First-principles data

At the r2SCAN+rVV10 level, the (11-1) surface of Cd2Se3S [Cm] shows a surface formation energy of 0.39 J/m².
At the r²SCAN level, a (112) slab of GaGeAs [No. 92] shows a surface formation energy of 0.78 J/m².
According to r²SCAN, a (10-19) slab of LaSm₂Th₄N₇ [No. 194] has a surface formation energy of 1.34 J/m².
According to r²SCAN, the (310) surface of Zr3GaN [Pm-3m] (remark: perhaps lowered by a distortion) has a surface formation energy of 1.60 J/m².